Crystal  Space group  Case  Theory  Remark  E_surf [J/m2]  measured
zinc-blende gallium arsenide (110) surface  -  18.4 Å thick film  PET-MAD-S 1.6 (machine-learned potential)  -  0.66  surface energy 0.86 J/m² (zinc-blende, (110) face)
PdPb2 (101) surface  I4/mcm, No. 140  4.5 Å thick film  DFT-r2SCAN  doubtful: it includes the strain energy of another functional's geometry  0.54  -
ordered Cd0.5Zn0.5Se (010) surface  Pmc2_1, No. 26  14.4 Å thick film  DFT-r2SCAN  -  0.36  -
α-mercury sulfide (10-10) surface  -  11.9 Å thick film  PET-OMAD-S+D3(BJ) (machine-learned potential)  -  0.77  -
NaBiS2 (sodium bismuth sulfide)  R-3m, No. 166  (11-20) face, 4.1 Å thick film  PET-OMAD-S (machine-learned potential)  -  0.32  -
Ru3Rh (010) surface  Pmmn, No. 59  4.3 Å thick film  SevenNet-l3i5 (machine-learned potential)  -  2.11  -
PtPdGeSi (010) surface  P2_1/m, No. 11  5.4 Å thick film  PET-MAD-S 1.6 (machine-learned potential)  -  1.33  -
InGaN2  Pmn21  (100) surface, 6.7 Å film  DFT-PBEsol  -  1.43  -